Calculations on interstitial Na in epsilon-Bi2O3 [Pccn] with r²SCAN, against HSE06's band edges yield a donor level below the CBM of 0.24 eV and an ionization energy of the deepest defect level, measured from the nearer band edge of 0.24 eV.

Calculations on hexagonal Ni₂BiTe [P-6m2] with DFT-PBEsol yield a theoretical bandgap of 0.00 eV.